DFT results

formula & space group & method & result & measured \\
\hline
YInSe$_3$ (yttrium indium selenide) & #160 & r2SCAN+rVV10 & density 5.12 g/cc; energy relative to competing phases 26 meV/atom; cohesive energy 4.43 eV per atom & - \\
Zr$_2$B$_3$ (zirconium boride) & #63 & r2SCAN & density 6.17 g/cc; energy relative to competing phases 28 meV/atom; cohesive energy 6.92 eV per atom; DOS at the Fermi level 0.34 per eV per atom & - \\
Er$_2$Mo$_2$C$_3$ (erbium molybdenum carbide) & #12 & r2SCAN & density 9.24 g/cc; energy relative to competing phases -59 meV/atom; DOS at the Fermi level 0.22 per eV per atom & - \\
Sr$_5$P$_8$ (strontium phosphide) & #12 & r2SCAN+rVV10 & density 3.42 g/cc; energy relative to competing phases 5 meV/atom; cohesive energy 4.00 eV per atom & - \\
La-Pd-Cu compound La$_2$Pd$_4$Cu$_3$ & #64 & r2SCAN & density 9.19 g/cc; energy relative to competing phases 59 meV/atom; cohesive energy 4.53 eV per atom; DOS at the Fermi level 0.38 per eV per atom & - \\
ThBN & Cmcm & r2SCAN & density 10.56 g/cc; energy relative to competing phases 1 meV/atom; cohesive energy 6.98 eV per atom; DOS at the Fermi level 0.27 per eV per atom & - \\
ordered Hf$_{0.5}$Zr$_{0.5}$N & #194 & r2SCAN & density 10.41 g/cc; energy relative to competing phases -34 meV/atom; cohesive energy 7.40 eV per atom; DOS at the Fermi level 0.06 per eV per atom & - \\
Bi$_2$Mg$_4$O$_9$ (bismuth magnesium oxide) & #165 & r2SCAN & density 6.35 g/cc; energy relative to competing phases -8 meV/atom; cohesive energy 4.50 eV per atom & - \\
Zr-Ru-Pd compound Zr$_4$RuPd & #124 & r2SCAN & density 7.83 g/cc; energy relative to competing phases 64 meV/atom; cohesive energy 5.95 eV per atom; DOS at the Fermi level 0.91 per eV per atom & - \\
Ba$_2$LaBiO$_6$ (barium lanthanum bismuth oxide) & #12 & r2SCAN+rVV10 & density 7.08 g/cc; energy relative to competing phases -66 meV/atom; cohesive energy 5.50 eV per atom & - \\
YHfN (yttrium hafnium nitride) & #187 & r2SCAN & density 8.87 g/cc; energy relative to competing phases 203 meV/atom; cohesive energy 6.23 eV per atom; DOS at the Fermi level 0.32 per eV per atom & - \\
HoGa & Cmcm & optB86b-vdW & density 8.46 g/cc; energy relative to competing phases -33 meV/atom; DOS at the Fermi level 0.88 per eV per atom & - \\
MgNiGe2O6 & C2/c & r2SCAN+U & density 4.98 g/cc; energy relative to competing phases 13 meV/atom & - \\
Re-Al compound ReAl$_2$ & #70 & r2SCAN & density 9.27 g/cc; energy relative to competing phases 58 meV/atom; cohesive energy 5.18 eV per atom; DOS at the Fermi level 0.68 per eV per atom & - \\
barium trisulfide (BaS$_3$) & #41 & r2SCAN+rVV10 & density 3.49 g/cc; energy relative to competing phases 54 meV/atom; cohesive energy 4.13 eV per atom & BaS3 (P-421m): density = 3.94 g/cm³ \\
La$_2$SiO$_2$ & #139 & r2SCAN+rVV10 & density 5.08 g/cc; energy relative to competing phases 238 meV/atom; cohesive energy 6.31 eV per atom & - \\